With DFT (r2SCAN), we obtain for a neutral Ni vacancy (V_Ni) in NiBe3 (I4/mmm) (periodic cell with 36 atoms) a DOS within ~0.4 eV of EF of 0.243 states/eV per atom.
Calculations on the (001) surface of Sb2O3 (Pccn) (10.8 Å film) with MACE-MPA-0+D3(BJ) (machine-learned potential) yield a surface energy per unit area of 0.88 J m-2.
Calculations on a neutral B vacancy (V_B) (site 2 of 2) in BN (P-6m2) (N-rich case, periodic cell with 48 atoms) with DFT (r2SCAN) (remark: doubtful: it includes the strain energy of another functional's geometry) yield a defect formation enthalpy ΔHf of 7.56 eV.
With EAM (force field), we obtain for the (100) face of NiPtCo (Imm2) (4.0 Å thin film) a surface energy per unit area of 2.68 J m-2.
Calculations on the (110) face of Ru2TaTi (P4/mmm) (6.5 Å thin film) with DFT-PBEsol yield a workfunction of 4.64 eV.
Calculations on a 2D form of NiPbI4 (C2/m) (2 monolayers) with rev-vdW-DF2 yield an electron affinity (EA) of 5.32 eV.
With HSE06@PBE, we obtain for the (11-20) face of ordered Ga0.5Al0.5N (P3m1) (6.2 Å thin film) an electron affinity (EA) of 3.08 eV.
With hybrid DFT (HSE06), we obtain for the (010) face of ordered Sn0.5Si0.5O2 (P21/c) (6.8 Å thin film) a calculated minimum direct band gap of 3.775 eV.
With DFT-PBE, we obtain for a sheet of Hf4S3Se5 a hole conductivity effective mass (directional harmonic mean) of 0.198 m_e.
Calculations on the (100) face of AgCo3 (Pmmn) (8.2 Å thin film) with DFT-PBEsol yield a magnetic moment of 1.35 μB/atom.
With optB88-vdW, we obtain for the (100) surface of Ag2CoSn (P4/nmm) (4.1 Å film) a DOS within ~0.2 eV of EF of 1.074 states/eV per atom.
With DFT-PBEsol, we obtain for the (010) face of Pt2Nb (Immm) (6.0 Å thin film) a DOS within ~0.2 eV of EF of 1.174 states/eV per atom.
With PBE+D3, we obtain for the (100) surface of K2Na3Cl5 (I4/mmm) (6.3 Å film) a VBM depth below vacuum of 5.84 eV.
With r²SCAN+SOC, we obtain for AgIrSi2 (Pmn21) a DOS within ~0.4 eV of EF of 0.333 states/eV per atom.
Calculations on a neutral S vacancy in beta-NaS (P63/mmc) (32-atom cell, Na-rich) with PBE+D3(BJ) (remark: doubtful: it includes the strain energy of another functional's geometry) yield a defect formation enthalpy ΔHf of -0.86 eV.
With DFT (LDA), we obtain for a S atom occupying a Se lattice site (S_Se) (next to 1 Hf and 2 Ta) in a sheet of PtTaHfSe6 (substitution level 1/18) a workfunction of 4.84 eV.